When Al on Zn's site next to a vacancy of Ga in InGaZnO4 (P2/m) (with its cations ordered, net spin 1 μB at charge -1 and 0 μB at charge -2) is calculated with DD-r²SCAN (remark: one charge is never the lowest (negative U); the same atoms are lower as another defect), the generalized coordinate change ΔQ, charge states -1/-2 is 3.28 amu^½ Å and the maximum ionic displacement between the -1 and -2 charge states is 0.20 Å.

We ran HISS on substitutional silicon on the aluminum site paired with a hydrogen interstitial (Si_Al–H_i) in α-aluminum oxide (N↑ − N↓ equivalent to 1 μB at q = -1 and 0 μB at q = -2, higher-lying local minimum at q = -2) and found that its generalized coordinate change ΔQ, charge states -1/-2 is 1.69 amu^½ Å and its maximum ionic displacement between the -1 and -2 charge states is 0.15 Å.